P$_2$S$_4$Zr$_5$ (space group R$\bar{3}$m, rhombohedral) / r²SCAN+rVV10 / resistivity times mean free path along worst axis: 177 ×10⁻¹⁶ Ω m²
GaNi$_{15}$Zn$_4$ (space group P4/mmm, tetragonal) / r2SCAN / plasma frequency: 4.58 eV / rms Fermi velocity: 3.75 ×10⁵ m/s / resistivity times mean free path: 10.4 ×10⁻¹⁶ Ω m² / lowest plasma frequency: 4.20 eV / highest plasma frequency: 4.76 eV / resistivity times mean free path along best axis: 9.54 ×10⁻¹⁶ Ω m²